Relaxed structures from a DFT study of Bi on Si's site next to interstitial Cl in Si (Fd-3m)

They can include metastable forms and reference structures, such as a clean host or a free molecule. Learned potentials proposed many of the starting structures, and made any amorphous part.

A periodic cell (BiClSi255), relaxed in r2SCAN:
257
Lattice="-10.8885 10.8885 10.8885 10.8885 -10.8885 10.8885 10.8885 10.8885 -10.8885" pbc="T T T"
Si 9.521 9.539 -9.516
Si 10.897 8.203 -8.151
Si 9.534 6.816 -6.811
Si 14.947 6.785 -6.768
Si 9.477 12.277 -6.778
Si 12.08 9.584 -6.615
Si 10.891 5.452 -5.452
Si 16.324 5.432 -5.423
Si 8.157 8.163 -5.442
Si 8.129 13.631 -5.424
Si 10.746 10.931 -5.305
Si 9.532 4.09 -4.087
Si 14.973 4.069 -4.07
Si 6.8 6.803 -4.083
Si 12.244 6.815 -4.087
Si 4.08 9.524 -4.081
Si 6.786 12.244 -4.073
Si 9.44 9.518 -4.003
Si 5.436 2.743 -2.733
Si 10.906 2.738 -2.729
Si 16.331 2.713 -2.714
Si 2.726 5.438 -2.712
Si 8.167 5.446 -2.723
Si 13.615 5.454 -2.728
Si 5.44 8.165 -2.719
Si 10.878 8.168 -2.714
Si 2.72 10.885 -2.722
Si 8.113 10.892 -2.671
Si 5.431 13.602 -2.725
Si 4.091 17.5 -1.555
Si 4.059 1.397 -1.38
Si 9.552 1.379 -1.372
Si 14.972 1.357 -1.356
Si 1.356 4.079 -1.351
Si 6.806 4.084 -1.361
Si 12.26 4.096 -1.365
Si 17.688 4.083 -1.363
Si 4.083 6.803 -1.358
Si 9.525 6.804 -1.355
Si 1.367 9.528 -1.353
Si 12.246 9.524 -1.357
Si 4.075 12.247 -1.357
Si 9.526 12.241 -1.352
Si 6.819 14.947 -1.369
Si 6.773 9.523 -1.328
Si 2.537 18.729 -0.326
Si 0.008 0.016 0.037
Si 10.895 0.005 -0.007
Si 2.708 2.732 0.039
Si 8.198 2.75 -0.004
Si 13.611 2.725 -0.004
Si 19.046 2.724 -0.003
Si 5.448 5.449 0
Si 10.902 5.457 -0.001
Si 2.726 8.166 0.003
Si 8.164 8.167 0.006
Si 0 10.889 0
Si 5.428 10.892 0.017
Si 10.892 10.883 0.006
Si 2.715 13.61 -0.003
Si 8.177 13.598 0.007
Si 5.469 16.304 -0.01
Si 6.854 1.401 1.368
Si 12.252 1.361 1.356
Si 17.688 1.362 1.358
Si 1.19 1.552 1.419
Si 4.081 4.102 1.367
Si 9.55 4.1 1.356
Si 14.969 4.085 1.358
Si 1.358 6.809 1.358
Si 6.805 6.805 1.364
Si 12.255 6.814 1.361
Si -1.361 9.531 1.36
Si 4.079 9.526 1.365
Si 9.527 9.526 1.365
Si 6.807 12.247 1.367
Si 1.359 12.252 1.361
Si 4.093 14.962 1.353
Si 1.331 17.663 1.359
Cl 2.817 -1.003 1.711
Si 10.895 -2.729 2.727
Si 8.183 -0.008 2.714
Si 13.608 -0.021 2.702
Si 19.043 0.008 2.731
Si 5.443 2.735 2.712
Si 10.889 2.721 2.716
Si 16.326 2.72 2.715
Si 8.167 5.442 2.716
Si 13.608 5.444 2.719
Si 2.715 5.455 2.729
Si 0.003 8.172 2.717
Si 5.441 8.167 2.72
Si 10.889 8.167 2.723
Si -2.721 10.892 2.72
Si 2.732 10.894 2.715
Si 8.167 10.886 2.726
Si -0.003 13.614 2.718
Si 5.451 13.61 2.727
Si -2.718 16.339 2.716
Si 2.729 16.329 2.709
Si -0.144 2.863 2.765
Si 2.286 0.423 3.145
Si 9.552 -4.094 4.101
Si 14.972 -4.078 4.079
Si 6.854 -1.354 4.124
Si 12.252 -1.367 4.084
Si 17.688 -1.364 4.085
Si 14.971 1.328 4.05
Si 9.533 1.358 4.081
Si 1.342 4.115 4.099
Si 6.808 4.082 4.082
Si 12.247 4.078 4.075
Si 17.674 4.093 4.078
Si -1.363 6.815 4.074
Si 4.085 6.808 4.086
Si 9.52 6.803 4.074
Si 14.963 6.809 4.081
Si -4.082 9.533 4.081
Si 1.384 9.529 4.062
Si 6.798 9.527 4.078
Si -1.359 12.254 4.079
Si 4.088 12.251 4.084
Si 1.363 14.976 4.077
Si 6.809 14.958 4.102
Si 4.11 1.432 4.155
Si 16.331 -5.436 5.435
Si 13.611 -2.726 5.447
Si 10.889 -0.007 5.443
Si 16.326 -0.007 5.442
Si 8.167 2.718 5.44
Si 13.603 2.67 5.392
Si 5.443 5.443 5.444
Si 10.878 5.44 5.43
Si 16.319 5.441 5.436
Si -2.712 8.173 5.431
Si 2.728 8.171 5.444
Si 8.152 8.163 5.43
Si 13.604 8.164 5.444
Si -5.438 10.893 5.444
Si 0.039 10.896 5.406
Si 5.447 10.89 5.447
Si 10.886 10.885 5.448
Si -2.721 13.625 5.434
Si 2.726 13.615 5.44
Si 10.906 -5.451 5.46
Si 2.709 -2.684 5.455
Si 8.198 -2.726 5.472
Si 5.443 -0.01 5.457
Si 2.703 2.767 5.489
Si -0.01 5.467 5.461
Si 8.167 13.6 5.459
Si 14.968 4.006 6.728
Si -1.299 9.528 6.744
Si 9.532 -6.81 6.812
Si 14.973 -6.793 6.792
Si 6.806 -4.083 6.807
Si 12.26 -4.088 6.819
Si 4.081 -1.355 6.824
Si 9.55 -1.366 6.823
Si 1.342 1.377 6.837
Si 6.808 1.36 6.805
Si 12.247 1.352 6.8
Si -1.366 4.089 6.811
Si 4.081 4.11 6.832
Si 9.525 4.08 6.803
Si -4.07 6.797 6.781
Si 1.367 6.817 6.811
Si 6.804 6.803 6.804
Si 12.233 6.798 6.788
Si -6.796 9.519 6.796
Si 4.088 9.53 6.807
Si 9.507 9.521 6.786
Si 6.809 12.242 6.817
Si -4.08 12.268 6.792
Si 1.37 12.254 6.799
Si 13.57 5.316 8.038
Si -5.419 8.156 8.138
Si 10.862 8.17 8.144
Si -2.611 10.933 8.057
Si 10.891 -8.174 8.174
Si 8.167 -5.446 8.169
Si 5.449 -2.723 8.171
Si 10.902 -2.723 8.18
Si 2.715 0.007 8.178
Si 8.167 -0.007 8.165
Si -0.01 2.738 8.189
Si 5.443 2.722 8.166
Si 10.878 2.708 8.163
Si -2.722 5.447 8.169
Si 8.165 5.443 8.165
Si 2.721 5.46 8.183
Si 0.009 8.175 8.162
Si 5.447 8.167 8.167
Si -8.16 10.875 8.163
Si 2.726 10.891 8.164
Si 8.17 10.882 8.173
Si -3.933 9.565 9.384
Si 9.534 -9.533 9.538
Si 4.083 -4.08 9.526
Si 9.525 -4.077 9.527
Si 6.805 -1.359 9.528
Si 4.085 1.364 9.531
Si 9.52 1.352 9.526
Si 1.367 4.089 9.539
Si 6.804 4.081 9.526
Si 12.233 4.066 9.521
Si -1.341 6.8 9.522
Si 4.087 6.812 9.534
Si 9.526 6.805 9.527
Si 1.366 9.531 9.526
Si 6.809 9.525 9.53
Si 12.219 9.525 9.497
Si -5.212 11.089 10.663
Si 5.44 -5.441 10.887
Si 10.878 -5.436 10.89
Si 2.725 -2.72 10.889
Si 8.164 -2.716 10.889
Si 5.441 -0.002 10.889
Si 2.728 2.722 10.894
Si 8.152 2.708 10.885
Si 0.009 5.44 10.897
Si 5.447 5.445 10.889
Si 10.862 5.422 10.892
Si -2.698 8.157 10.88
Si 2.721 8.164 10.887
Si 8.171 8.169 10.892
Si 5.444 10.884 10.888
Bi -5.95 8.695 11.418
Si 9.439 -6.725 12.24
Si 6.773 -4.051 12.245
Si 4.079 -1.357 12.248
Si 6.798 1.356 12.25
Si 9.507 4.063 12.244
Si 6.809 6.808 12.248
Si -1.343 9.519 12.242
Si 4.085 9.517 12.24
Si 1.384 1.34 12.251
Si -1.299 4.022 12.25
Si 4.088 4.084 12.252
Si -3.933 6.662 12.287
Si 1.366 6.803 12.254
Si 8.112 -5.393 13.614
Si 5.428 -2.705 13.614
Si 2.732 -0.008 13.616
Si 0.039 2.684 13.619
Si 5.447 2.724 13.612
Si 2.726 5.442 13.614
Si 5.444 8.166 13.606
Si -2.611 5.334 13.655
Si -5.212 7.941 13.812
Si 1.359 -1.361 14.974
Si -1.359 1.357 14.976
Si 4.088 1.362 14.974
Si 1.37 4.076 14.977
Si 6.809 4.095 14.964
Si 2.726 2.718 16.338
Si 1.363 1.355 17.698
